Computed values

Task: estimate the r²SCAN+rVV10 result for monoclinic Rb₂Te₅ in No. 12 (evaluated at temperature T = 300 K).
Answer: Λ_median of heat-carrying phonons 7.5 nm, median speed of heat-carrying phonons 1.3 km/s and median τph (heat carriers) 5.6 ps

Q: What does r2SCAN give for orthorhombic CuGd₂RbS₄ in No. 63 (evaluated at temperature T = 600 K)?
A: The Λ_median of heat-carrying phonons is 18 nm, the median speed of heat-carrying phonons is 2.1 km/s and the median τph (heat carriers) is 7.2 ps.

Task: estimate the r²SCAN+U result for rhombohedral CoBO₃ in No. 167 (evaluated at temperature T = 300 K).
Answer: Λ_median of heat-carrying phonons 130 nm, median speed of heat-carrying phonons 5.4 km/s and median τph (heat carriers) 20 ps

Q: What does r2SCAN give for L12 Pt₃Co (evaluated at temperature T = 600 K)?
A: The Λ_median of heat-carrying phonons is 7.4 nm, the median speed of heat-carrying phonons is 2.0 km/s and the median τph (heat carriers) is 3.2 ps.

Task: estimate the r2SCAN result for orthorhombic TiLi₄O₄ in No. 63 (evaluated at temperature T = 300 K).
Answer: Λ_median of heat-carrying phonons 26 nm, median speed of heat-carrying phonons 4.1 km/s and median τph (heat carriers) 6.4 ps

Task: estimate the r2SCAN result for AgGe2As3 in Cc (at 600 K).
Answer: Λ_median of heat-carrying phonons 49 nm, median speed of heat-carrying phonons 2.1 km/s and median τph (heat carriers) 21 ps

Q: What does r2SCAN give for tetragonal PdZn₂O₄ in No. 91 (evaluated at temperature T = 300 K)?
A: The Λ_median of heat-carrying phonons is 260 nm, the median speed of heat-carrying phonons is 3.1 km/s and the median τph (heat carriers) is 63 ps.

Task: estimate the r²SCAN+rVV10 result for BaLaAgTe3 in Cmcm (at 300 K).
Answer: Λ_median of heat-carrying phonons 14 nm, median speed of heat-carrying phonons 1.6 km/s and median τph (heat carriers) 8.7 ps

Q: What does r²SCAN+rVV10 give for monoclinic ZnHgTe₂ in No. 8 (evaluated at temperature T = 300 K)?
A: The Λ_median of heat-carrying phonons is 13 nm, the median speed of heat-carrying phonons is 1.5 km/s and the median τph (heat carriers) is 9.9 ps.

Task: estimate the r2SCAN result for trigonal SrAs₂O₆ in No. 162 (evaluated at temperature T = 300 K).
Answer: Λ_median of heat-carrying phonons 30 nm, median speed of heat-carrying phonons 3.5 km/s and median τph (heat carriers) 9.8 ps

Q: What does r2SCAN give for cubic AlGa₃P₄ in No. 215 (evaluated at temperature T = 300 K)?
A: The Λ_median of heat-carrying phonons is 840 nm, the median speed of heat-carrying phonons is 3.4 km/s and the median τph (heat carriers) is 250 ps.

Q: What does r2SCAN give for orthorhombic Ga₂YLaO₆ in No. 26 (evaluated at temperature T = 300 K)?
A: The Λ_median of heat-carrying phonons is 41 nm, the median speed of heat-carrying phonons is 3.3 km/s and the median τph (heat carriers) is 10 ps.